## Ca2Co3CuO12Sr2 (#6)
r2SCAN+U results
nearest-neighbour Co–O distance: 1.78 angstrom
nearest-neighbour Cu–O distance: 1.92 angstrom
nearest-neighbour Ca–O distance: 2.35 angstrom
nearest-neighbour Sr–O distance: 2.44 angstrom

## C17H8Br2O3 (#15)
HSE06 results
calculated direct band gap: 2.92 eV
calculated electronic band gap Eg with SOC included: 2.92 eV

## HfInIrMg (#99)
r2SCAN results
B0: 87 GPa

## cryolite-type potassium hexafluoroyttrate (#14)
r2SCAN results
effective electron mass along c*: 0.58 m0
electron m* (∥ a): 0.59 m0
conduction-band effective mass along b: 0.60 m0